Simulation summary

antiparallel bilayer of H-WTe2 on ZrS2 midway between AbC AcA and AbC BaB stacking, sites lettered from the bottom, anions in capitals, strained to a common lattice / rev-vdW-DF2 (remark: not checked against measurements; rough, as the gap is nearly or fully closed; sensitive to the choice of valence shells) / energy relative to AbC AcA stacking 32.95 meV per unit cell / interlayer spacing between the facing atomic planes 3.278 Å